| formula | space group | functional | result |
|---|---|---|---|
| BaNi | Cmcm, #63 | r2SCAN | V/N 34 Å³/atom |
| La3Th4Ga3 | Im-3m | r2SCAN | calculated band gap E_g 0.0 eV |
| AlTiSe3 | Pnma, #62 | r2SCAN+rVV10 | V/N 22 Å³/atom |
| Sc3TiMnP5 | Pm, #6 | r2SCAN+rVV10 | D_calc 3.74 g/cm3; energy relative to competing phases 60 meV per atom; atomisation energy per atom 5.23 eV/atom; electronic density of states at the Fermi level N(E_F) 0.27 per eV per atom |